DFT results

Within DFT-LDA, Hf3Si3N8 (space group Imm2) (at a pressure of 8 GPa) (remark: doubtful) is found to have a harmonic average of the effective mass of holes over crystal directions of 2.654 mₑ.
Within WC, Ga3AlN4 (space group P3m1) is found to have a harmonic average of the effective mass of holes over crystal directions of 0.538 mₑ.
GeSiN2O (space group Cc) (+1.5% biaxial strain parallel to (010)) was studied in DFT-LDA, where its harmonic average of the effective mass of holes over crystal directions equals 3.515 mₑ.
Cs2ClI (space group R-3m) was studied in DFT-LDA, where its harmonic average of the effective mass of holes over crystal directions equals 1.458 mₑ, its Hill-averaged shear modulus GH equals 6.31 GPa, its Young's modulus (Voigt–Reuss–Hill average) equals 16.71 GPa, its elastic modulus C11 equals 24.33 GPa and its elastic modulus C12 equals 9.20 GPa.
Sr2ScTaO6 (space group P4/mmm) (shear strain of +3.6% between the [110] and [001] directions) was studied in DFT-LDA (remark: doubtful), where its harmonic average of the effective mass of holes over crystal directions equals 1.401 mₑ.
Within r2SCAN meta-GGA, Cd4Si3GeN8 (space group P1) (lattice fixed to that of Zn4Si3GeN8) is found to have a harmonic average of the effective mass of holes over crystal directions of 1.023 mₑ.
zinc-blende GaP (space group F-43m) (under uniaxial strain of -2% in the [110] direction) was studied in DFT-LDA, where its harmonic average of the effective mass of holes over crystal directions equals 0.218 mₑ, its ΔE vs. the undeformed cell equals 3.656 meV/atom and its longitudinal stress in uniaxial tension (+) or compression (−) equals -2.979 GPa. Experiment gives unstrained GaP (F-43m) a hole mass of 0.5 m_e (mean value).
KLaZr2O6 (space group Pmm2) was studied in DFT (PBEsol) (remark: doubtful), where its harmonic average of the effective mass of holes over crystal directions equals 2.077 mₑ.
A freestanding sheet of WMoSe4 (in-plane εxx = εyy = +1%) was studied in GFN1-xTB (tight binding), where its harmonic average of the effective mass of holes over crystal directions equals 0.947 mₑ, its ΔE vs. the undeformed cell equals 2.102 meV/atom and its average in-plane stress σ2D (+ tensile, − compressive) equals 1.040 N/m.
Within DFT (PBEsol), Sn3Ge3Si6N16 (space group P1) (-2.25% biaxial strain parallel to (010), zero out-of-plane strain) (remark: doubtful) is found to have a harmonic average of the effective mass of holes over crystal directions of 1.590 mₑ.
Within r2SCAN meta-GGA, Ge3Si3N8 (space group Imm2) (+3% biaxial strain in the (001) plane) is found to have a harmonic average of the effective mass of holes over crystal directions of 0.728 mₑ.
A freestanding sheet of ZrSSe was studied in DFT (PBEsol), where its harmonic average of the effective mass of holes over crystal directions equals 0.197 mₑ.
BiSb3S6 (space group R3m) was studied in PBE+D3, where its harmonic average of the effective mass of holes over crystal directions equals 0.275 mₑ, its Hill-averaged shear modulus GH equals 22.33 GPa, its Young's modulus (Voigt–Reuss–Hill average) equals 54.65 GPa, its elastic modulus C11 equals 94.79 GPa and its elastic modulus C12 equals 26.44 GPa.
TiO2-B was studied in AM05, where its harmonic average of the effective mass of holes over crystal directions equals 3.735 mₑ. When TiO2 (anatase, I41/amd) is measured, the hole mass is 0.8 m_e (298 K).
Cd5SeTe4 (space group R3m) was studied in r2SCAN+rVV10, where its harmonic average of the effective mass of holes over crystal directions equals 0.212 mₑ.
InGaB2N4 (space group P3m1) was studied in DFT (PBE), where its harmonic average of the effective mass of holes over crystal directions equals 0.700 mₑ.
RbKAl2F8 (space group Cmmm) was studied in DFT (PBEsol) (remark: doubtful), where its harmonic average of the effective mass of holes over crystal directions equals 3.323 mₑ.
Mo2F5 (space group C2/c) was studied in r2SCAN meta-GGA (remark: not the ground state; doubtful), where its harmonic average of the effective mass of holes over crystal directions equals 2.085 mₑ.
NaHSeO4 (space group P21/c) (on the lattice of NaHSO4) was studied in SCAN (remark: doubtful), where its harmonic average of the effective mass of holes over crystal directions equals 5.364 mₑ.
LiFeBiNbO6 (space group Pm) was studied in DFT (PBEsol) (remark: doubtful), where its harmonic average of the effective mass of holes over crystal directions equals 3.534 mₑ.
NaAgCl2 (space group P3m1) was studied in vdW-DF2 (remark: doubtful), where its harmonic average of the effective mass of holes over crystal directions equals 1.750 mₑ.
SnSiO4 (space group Cmmm) (shear strain of +1.5% between the [010] and [100] directions) was studied in DFT (PBEsol), where its harmonic average of the effective mass of holes over crystal directions equals 1.371 mₑ, its ΔE vs. the undeformed cell equals 0.430 meV/atom and its shear stress equals 0.926 GPa.
Ti2N2O (space group Cmc21) was studied in PBE+U (remark: doubtful), where its harmonic average of the effective mass of holes over crystal directions equals 2.050 mₑ.
ScInN2 (space group P4/mmm) (under uniaxial strain of -1.5% in the [001] direction) was studied in optB88-vdW (remark: doubtful: the gap is so narrow that the bands may be inverted), where its harmonic average of the effective mass of holes over crystal directions equals 0.593 mₑ.